At the ωB97M-V/C-PCM//B3LYP-D4 level, aqueous-phase scission of the titanium–oxygen bond in Ti(OH)2F-OTi(OH)3 (a molecular model for TiO2) by HF (1 M etchant, 3 extra explicit solvent waters, competing path to the lowest found, bond from metal to incoming group forms first) (remark: this method missed its lab check; the metal has fewer neighbors than in many solids, so may react far more easily than its film; the metal may hold too few waters; ωB97M-V's barriers on metals are below measured ones; forms with a further bridge, which can be much lower, were left out) shows a Gibbs free energy barrier at 25 °C (largest rise from the reactants or any preceding minimum) of 65.6 kJ mol⁻¹.
At the PBE0-D3(BJ)/SMD//B3LYP-D4 level, the aqueous cleavage of the Si-H bond of Si-H at a corner of a ten-atom cage cut from silicon and capped with H, as on a (111) face (a cluster model of silicon) by water (helped by H3PO4) (with 3 extra explicit water molecules and 1 M etchant, via a direct route with no adduct, other than the lowest route identified) (remark: this method missed its lab check) shows a Gibbs free energy barrier at 25 °C (largest rise from the reactants or any preceding minimum) of 149.2 kJ mol⁻¹.